Calculated properties

Within TASK on r2SCAN geometries, 3C-SiC (F-43m) with Te on 6.25% of the C sites (3.0×10²¹ cm⁻³) (periodic array of neutral dopants, at the undoped r2SCAN lattice, no spin-orbit coupling) (remark: not checked against measurements) is found to have an unfolded spectral weight at the Fermi level of 65 %, a contribution of tellurium orbitals to the band on the Fermi surface (FS) of 7.4 % and a band weight on replaced host atom (undoped, at FS) of 1.4 %. Within LAK on r2SCAN geometries, SiGe (F-43m) with Bi on 6.25% of the Si sites (1.5×10²¹ cm⁻³) (ordered alloy, periodic array of neutral dopants, at the undoped r2SCAN lattice, no spin-orbit coupling) (remark: not checked against measurements) is found to have an unfolded spectral weight at the Fermi level of 70 %, a contribution of bismuth orbitals to the band on the Fermi surface (FS) of 11 % and a band weight on replaced host atom (undoped, at FS) of 3.0 %.